{"compound": "InGa2PAs2", "space_group": "#119", "system": "(100)-oriented surface, 8.1 Å thick film", "method": "HSE06@PBE", "conduction band minimum below the vacuum level [eV]": 3.74}
{"compound": "GeC4Si3", "space_group": "#156", "method": "rev-vdW-DF2", "heat of formation [eV atom⁻¹]": 0.06}
{"compound": "GeSe2O6", "space_group": "#14", "system": "(010)-oriented surface, 7.0 Å thick film", "method": "HSE06@PBE", "E_vac − E_VBM [eV]": 8.60}
{"compound": "Ge2N2O", "space_group": "#36", "system": "(010)-oriented surface, 8.7 Å thick film", "method": "GGA-PBEsol", "average nearest-neighbour interatomic distance [Å]": 1.787, "slab thickness between the outermost nuclei [Å]": 7.297, "shortest interatomic distance d_min [Å]": 1.740}
{"compound": "Ti2HfN3", "space_group": "#71", "system": "(001)-oriented surface, 13.7 Å thick film", "method": "SevenNet-l3i5 (machine-learned potential)", "surface energy σ [J/m^2]": 2.41}
{"compound": "delta-AuSn", "space_group": "P63/mmc", "system": "(10-10) surface, 11.3 Å film", "method": "GGA-PBE", "DOS within ~0.2 eV of E_F [states/eV per atom]": 0.537}
{"compound": "FeAl2B6", "space_group": "R-3m", "system": "Ge substituting for Al, 6.25% Ge", "method": "LDA", "DOS within ~0.4 eV of E_F [states/eV per atom]": 0.252, "spin polarisation of the electronic states near the Fermi level [%]": 20.67, "cell spin magnetic moment [μB]": 14.67, "largest atomic spin magnetic moment [μB]": 1.678}
{"compound": "NbS2Cl2", "space_group": "C2/m", "method": "PBE+D3(BJ)", "average spacing between adjacent layers [Å]": 6.135}
{"compound": "Ga2AlInSb4", "space_group": "#25", "method": "GGA-PBE", "incompressibility [GPa]": 43}
{"compound": "GaInSSe", "space_group": "#160", "system": "ultrathin sheet, layer number N = 1", "method": "LDA", "remark": "doubtful", "conduction band minimum below the vacuum level [eV]": 4.80}
{"compound": "GaSc2N3", "space_group": "#164", "system": "neutral N vacancy defect (Vac(N)) (next to 3 Ga and 3 Sc), biaxially strained by -0.5% in the (0001) plane ({111} in cubic notation), cell of 24 atoms, elemental reference states", "method": "MACE-MPA-0+D3(BJ) (machine-learned potential)", "formation energy [eV]": 2.99}
{"compound": "TiP-type ZrAs", "space_group": "P63/mmc", "system": "neutral As vacancy (site 1 of 2), 32-atom cell, Zr-rich", "method": "r²SCAN", "remark": "doubtful: it includes the strain energy of another functional's geometry", "formation energy [eV]": 1.36}